Q: What does r2SCANh give for Cu4Sb4Se3STe4 (space group Pm) (-3% (001) biaxial strain)?
A: The calculated lowest direct bandgap is 1.094 eV.

Q: What does r²SCAN give for HfPd2NiGe2 (space group P-4m2)?
A: The volume per atom is 16.1 Å3/atom.

Task: estimate the HSE06 result for Zn4AlGaO7 (space group P6_3/mmc) (remark: doubtful: it includes the strain energy of another functional's geometry).
Answer: formation energy per atom -1.87 eV/atom

Task: estimate the GGA-PBEsol result for Cd3Pb2Se5 (space group Imm2).
Answer: volume per atom 31.7 Å3/atom

Task: estimate the GGA-PBEsol result for V5Ir (space group Cmmm).
Answer: volume per atom 13.0 Å3/atom

Q: What does GGA-PBEsol give for Hg5STe4 (space group Imm2)?
A: The wavenumber of the lowest-lying optical phonon at the Brillouin zone centre (negative if imaginary) is 17.88 cm-1.

Q: What does DD-r2SCANH give for Ca2ScO3F (space group P4/nmm) (cell parameters taken from Sr2ScO3F)?
A: The calculated E_gap is 5.74 eV.

Task: estimate the rMS-RPBEl result for RbAgSiCl6 (space group P312).
Answer: volume per atom 33.1 Å3/atom